Calculated properties

the reaction CO* → C* + O* on Rh(211) precovered with 5.6 C per nm² (1.07 nm² cell) was studied in rev-vdW-DF2 (remark: this method missed its lab check on clean surfaces' barriers; the surface itself rearranges; the layer has a lower arrangement that the search missed; the layer rearranges into a lower form than its reference), where its activation barrier from the adsorbed reactant equals 2.68 eV and its reverse activation barrier from the separately adsorbed products equals 1.46 eV. Within r2SCAN+rVV10, the reaction O-H* + SiCl4 + MeNH2 → O-SiCl3* + MeNH2·HCl (first ligand exchange) on α-cristobalite SiO2(101) with a single-silanol surface concentration of 4.9 × 10¹⁴ cm⁻² (simulation box cross-sectional area: 1.63 nm2) is found to have a zero-point correction to the activation barrier (from the adsorbed state) of 0.00 eV, a zero-point correction to the transition-state energy (relative to the separated reactants) of 0.10 eV, a zero-point correction to the co-adsorption energy of both molecules before reaction of 0.10 eV and a zero-point correction to the reaction energy (from the separated reactants to the separated products) of -0.02 eV.